First-principles data

tantalum iron arsenide (TaFeAs) (space group P-62m)
functional: r2SCAN
remark: doubtful: it relaxed to a cell whose proportions differ from the given one's by over 8%
ΔHf: -0.25 eV per atom

IrPt₅ intermetallic (space group C2/m), external pressure of 8 GPa
functional: PET-MAD-S 1.6 (machine-learned potential)
volume per atom: 14.7 Å³/atom

C₁₄H₈S₆ (space group P2₁/c), external pressure of 4 GPa
functional: PBEsol+D3(BJ)
mh* (harmonic average over directions): 1.746 mₑ

V₄InC₂As (space group P-6m2)
functional: PBEsol
electronic density of states near the Fermi level (within about 0.2 eV): 0.619 states/eV per atom
polycrystalline shear modulus in the Voigt-Reuss-Hill approximation: 119.5 GPa
E_Hill: 296.2 GPa
elastic constant C11: 331.5 GPa
elastic constant C12: 99.00 GPa
elastic constant C13: 131.1 GPa

ordered Hf₀.₅Ti₀.₅TaO₄ (space group P2/m)
functional: TASK
electronic density of states near the Fermi level (within about 0.4 eV): 0.239 states/eV per atom
spin polarization P close to the Fermi level: 96.95 %
largest atomic spin magnetic moment: 0.994 μB

AsGa₃N₄ (space group Pmm2)
functional: PET-OMat-S (machine-learned potential)
ΔHf: -0.05 eV per atom

Ta3PdIr2 (space group P4/mmm)
functional: r2SCAN
ΔHf: -0.52 eV per atom

CaSiN₂ (calcium silicon nitride) (space group P4/nmm)
functional: r2SCAN
E_onset (α = 10 μm⁻¹): 3.697 eV
reflectance (589 nm): 15.95 %
refractive index at 589 nm: 2.329
Im(ñ) at 589 nm: 0.022
refractive index at 193 nm: 2.612
Im(ñ) at 193 nm: 0.884

yttrium silver antimonide (YAg₂Sb) (space group P6₃/mmc), same cell size and shape as YPd₂Sb
functional: r2SCAN
avg. NN distance rNN: 2.789 Å
⟨d⟩ from the Ag site to its 11 NNs: 2.968 Å

H₈N₂ClF (space group F-43m), external pressure of 5 GPa
functional: PBEsol
CBM effective mass: 0.43 mₑ

CaCu2ZrS4 (space group I222), at 3 GPa
functional: HSE06
calculated minimum vertical band gap: 1.339 eV
median optical transition energy: 4.934 eV

Ti₄NbCo₅ intermetallic (space group P4/mmm), -2.4% (100) biaxial strain, out-of-plane dimension fixed
functional: PBEsol
average in-plane stress (tensile positive): -10.68 GPa

YbNiIn₅ intermetallic (space group P4/mmm)
functional: MACE-MPA-0 (machine-learned potential)
lowest zone-center optical phonon frequency (negative if imaginary): 59.15 1/cm

Ga2GeTe (space group Fdd2), I-42d order
functional: r2SCAN
volume per atom: 26.5 Å³/atom

Ba₂PtO₂F₂ (space group I4/mmm), -2.4% (110) biaxial strain
functional: r2SCAN
electronic density of states near the Fermi level (within about 0.2 eV): 0.346 states/eV per atom
average in-plane stress (tensile positive): -3.740 GPa

Ba4Ti3O10 (space group I4/mmm)
functional: r2SCAN
theoretical density: 6.020 g cm⁻³
avg. NN distance rNN: 2.171 Å
lattice parameter along the a axis: 4.005 Å
unit-cell parameter c: 29.34 Å
⟨d⟩ from the Ti site to its 6 NNs: 1.998 Å

Ag2MnSiS4 (space group I-42m), spins up-up-down
functional: B3LYP
magnetic moment: 0.21 μB per atom

L12 TiCo₃, +1.5% (110) biaxial strain
functional: LDA
remark: doubtful
total energy per atom referenced to zero strain: 7.407 meV/atom
average in-plane stress (tensile positive): 7.282 GPa

hafnium zirconium gallium antimonide (HfZr₅GaSb₂) (space group Amm2), -2% (001) biaxial strain
functional: HISS+SOC
electronic density of states near the Fermi level (within about 0.2 eV): 0.265 states/eV per atom

EuAu3Ga (space group I4mm)
functional: PBEsol
ΔHf: -0.56 eV per atom

post-aragonite strontium carbonate (space group Pmmn)
functional: r2SCAN
remark: doubtful
mh* (harmonic average over directions): 1.705 mₑ

ordered Ga₀.₂₅Sc₀.₇₅N (space group Imm2)
functional: PET-MAD-S 1.6 (machine-learned potential)
volume per atom: 12.8 Å³/atom

NiPtZn₁₀ intermetallic (space group Imm2)
functional: r2SCAN
calculated Eg: 0.00 eV

In4Al2PSb5 (space group P3m1)
functional: PET-OMAD-S (machine-learned potential)
remark: without LO-TO splitting
ω_max(Γ): 322 1/cm